| formula | system | functional | remark | thermochemical threshold energy at 0 K [eV] |
|---|---|---|---|---|
| the gas-phase dissociative ionization e⁻ + AlMe3(NMe3) → AlMe2(NMe3) + CH3⁺ + 2 e⁻ | - | ωB97M-V//ωB97X-D3(BJ) | not checked against measurements | 13.58 |
| the gas-phase dissociative ionization e⁻ + SnH3(NEt2) → SnH3 + NEt2⁺ (rearranged) + 2 e⁻ | - | r2SCAN-D4//ωB97X-D3(BJ) | not checked against measurements | 7.48 |
| gas-phase dissociative electron attachment e⁻ + MgEt(NH2) → Mg(NH2) + C2H5⁻ | - | r2SCAN-D4//ωB97X-D3(BJ) | not checked against measurements | 2.54 |
| appearance of O⁺ from gaseous ZrOBr under electron impact (co-products: ZrBr + 2 e⁻) | - | r2SCAN-D4//ωB97X-D3(BJ) | not checked against measurements; a ground state's spin is unsure | 21.51 |
| the gas-phase dissociative electron attachment e⁻ + PH2(OH) → PH(OH) + H⁻ | - | r2SCAN-D4//ωB97X-D3(BJ) | not checked against measurements | 2.42 |
| gas-phase electron-impact dissociative ionization e + GeBr3I → GeBr3⁺ + I + 2e | - | B2GP-PLYP-D3(BJ)//ωB97X-D3(BJ) | not checked against measurements | 10.52 |
| gas-phase dissociative electron attachment e⁻ + Se(tBu)Cl → Se(tBu)⁻ + Cl | - | ωB97M-V//ωB97X-D3(BJ) | not checked against measurements | 0.89 |
| gas-phase dissociative ionization e⁻ + GeEt3Cl → GeEt2Cl + C2H5⁺ + 2 e⁻ | - | PBE0-D3(BJ)//ωB97X-D3(BJ) | not checked against measurements | 11.28 |
| gas-phase dissociative electron attachment e⁻ + GeH3(OtBu) → GeH3⁻ + OtBu | - | PBE0-D3(BJ)//ωB97X-D3(BJ) | not checked against measurements | 1.97 |
| the gas-phase dissociative electron attachment e⁻ + SiH2Cl → SiH2⁻ + Cl | - | r2SCAN-D4//ωB97X-D3(BJ) | not checked against measurements | 2.67 |
| gas-phase ion-pair formation e⁻ + InMe2(tBu) → InMe2⁻ + tBu⁺ + e⁻ | - | PBE0-D3(BJ)//ωB97X-D3(BJ) | not checked against measurements | 7.60 |
| the gas-phase dissociative ionization e⁻ + SnCl2Br2 → SnCl2Br + Br⁺ + 2 e⁻ | - | r2SCAN-D4//ωB97X-D3(BJ) | not checked against measurements | 14.75 |
| gas-phase dissociative ionization e⁻ + Ru(acac)3 → Ru(acac)2⁺ + acac + 2 e⁻ | acac: acetylacetonato | B2GP-PLYP-D3(BJ)//ωB97X-D3(BJ) | not checked against measurements | 9.75 |
| gas-phase ion-pair formation e⁻ + CF3COMe → CH3C(O)CF2⁺ + F⁻ + e⁻ | parent molecule: 1,1,1-trifluoroacetone | B2GP-PLYP-D3(BJ)//ωB97X-D3(BJ) | not checked against measurements | 10.23 |
| the gas-phase dissociative ionization e⁻ + AlMe2(NSi2H6) → AlMe2⁺ + NSi2H6 + 2 e⁻ | - | CCSD(T)//ωB97X-D3(BJ) | not checked against measurements | 11.23 |
| Br⁻ formation from gaseous SnCl3Br by electron-induced ion-pair dissociation, leaving SnCl3⁺ | - | ωB97M-V//ωB97X-D3(BJ) | not checked against measurements | 8.39 |
| dipolar dissociation (DD) channel e⁻ + SiF3(NH2) → [NH2]⁻ + [SiF3]⁺ + e⁻ (gas phase) | - | PBE0-D3(BJ)//ωB97X-D3(BJ) | not checked against measurements | 13.60 |
| dissociative electron ionisation of an isolated RhCl molecule into Rh⁺, neutral Cl and 2 outgoing electrons | - | B2GP-PLYP-D3(BJ)//ωB97X-D3(BJ) | not checked against measurements; an atom's spin-orbit lowering may be too small | 10.87 |
| O⁻ formation from gaseous ZrOBr2 by electron-induced ion-pair dissociation, leaving ZrBr2⁺ | - | r2SCAN-D4//ωB97X-D3(BJ) | not checked against measurements | 13.19 |
| the gas-phase dissociative ionization e⁻ + ZrCl2(OiPr) → ZrCl2⁺ + OiPr + 2 e⁻ | - | r2SCAN-D4//ωB97X-D3(BJ) | not checked against measurements | 12.40 |
| the gas-phase dissociative electron attachment e⁻ + SOCl → SCl + O⁻ | - | B2GP-PLYP-D3(BJ)//ωB97X-D3(BJ) | not checked against measurements | 3.32 |
| gas-phase dissociative ionization e⁻ + Si(CH2SiMe3)Cl3 → Si(CH2SiMe3)Cl2⁺ + Cl + 2 e⁻ | - | B2GP-PLYP-D3(BJ)//ωB97X-D3(BJ) | not checked against measurements | 11.39 |
| gas-phase ion-pair formation e⁻ + CoCp(CO)(NH3) → CoCp(CO)⁻ + NH3⁺ + e⁻ | - | B2GP-PLYP-D3(BJ)//ωB97X-D3(BJ) | not checked against measurements; a ground state's spin is unsure; spin-contaminated | 9.54 |
| appearance of O⁺ from gaseous POF3 under electron impact (co-products: PF3 + 2 e⁻) | - | ωB97M-V//ωB97X-D3(BJ) | not checked against measurements | 19.22 |